Calculated properties

Task: estimate the DFT (PBE) result for K2Li3GaO4 [P21/c] (+0.8% biaxial strain in the (001) plane).
Answer: longest distance from K to its first shell of neighbours 3.073 Å and strain normal to the (001) plane -0.529 %

Q: What does r2SCAN meta-GGA give for lisitsynite (KBSi<sub>2</sub>O<sub>6</sub>) (at 4.5 GPa)?
A: The longest distance from K to its first shell of neighbours is 2.589 Å and the change in volume is -6.135 %.

Task: estimate the DFT (PBEsol) result for K<sub>2</sub>Sn<sub>2</sub>Se<sub>5</sub> [C2/c] (+2% (010) biaxial strain).
Answer: longest distance from K to its first shell of neighbours 4.221 Å and strain normal to the (010) plane -2.466 %